Calculated properties

Calculations on W(CO)6 adsorbed on a full inhibitor layer of aniline (bound by aniline → C6H6N* + ½ H2; 4.5 per nm²), less one molecule per cell, on bare TiN(100) (1.78 nm² cell) with r2SCAN+rVV10 (remark: not checked against measurements) yield an E_ads of the molecule (negative = bound) of -0.64 eV.
With r2SCAN+rVV10, we obtain for methoxo(methyl)bis(methylcyclopentadienyl)hafnium adsorbed on a-Si3N4 surface at coverages of 4.3 nm⁻² for F and 4.3 nm⁻² for NH (1.16 nm² of surface per supercell) (remark: not checked against measurements; one patch of a glass that a learned potential made; the slab has a lower form) an E_ads of the molecule (negative = bound) of -1.03 eV.
With r2SCAN+rVV10, we obtain for tricarbonyl(trimethylenemethane)ruthenium adsorbed on a full inhibitor layer of (dimethylamino)trimethylsilane (bound by SiMe3(NMe2) → SiC5H14N* + ½ H2; 2.0 per nm²), less one molecule per cell, on bare copper(100) (1.01 nm² of surface per supercell) (remark: not checked against measurements) an E_ads of the molecule (negative = bound) of -1.50 eV.
Calculations on tetrakis(dimethylamido)hafnium adsorbed on a full inhibitor layer of (dimethylamino)trimethylsilane (bound by SiMe3(NMe2) → SiC3H9* + C2H6N*; 1.1 per nm²), less one molecule per cell, on Mo(110)-(2×1)-O (0.5 ML, threefold hollow sites) (1.82 nm² of surface per supercell) with optB88-vdW//r2SCAN+rVV10 (remark: not checked against measurements) yield an E_ads of the molecule (negative = bound) of -2.97 eV.
Calculations on tricarbonyl(trimethylenemethane)ruthenium adsorbed on bare tantalum(110) (1.23 nm² of surface per supercell) with r2SCAN+rVV10 (remark: the adsorbed molecule has a nearly broken bond) yield an E_ads of the molecule (negative = bound) of -8.27 eV.
Calculations on tetrakis(dimethylamido)hafnium adsorbed on a full inhibitor layer of butanethiol (bound by BuSH + NH2* → C4H9S* + NH3; 3.4 per nm²) on Si(100)-(2×1) with one Si–NH2 and one Si–H per dimer and all Si–NH2 sites along the same edge of the row (1.18 nm² of surface per supercell) with r2SCAN+rVV10 (remark: not checked against measurements) yield an E_ads of the molecule (negative = bound) of -0.66 eV.
With r2SCAN+rVV10, we obtain for MoCl5 adsorbed on a full inhibitor layer of FC6H4NH2 (bound by FC6H4NH2 → C6H5NF* + ½ H2; 2.7 per nm²), less one molecule per cell, on bare tungsten(110) (1.48 nm² of surface per supercell) (remark: not checked against measurements) an E_ads of the molecule (negative = bound) of -5.22 eV.
With r2SCAN+rVV10, we obtain for H2 adsorbed on amorphous Al2O3 with 7.2 OH per nm², carrying the product of Mo(MeCp)(CO)2(NO) → Mo(MeCp)(CO)(NO)* + CO (1.11 nm² of surface per supercell) (remark: not checked against measurements; one patch of a glass that a learned potential made; the slab has a lower form) an E_ads of the molecule (negative = bound) of -0.12 eV.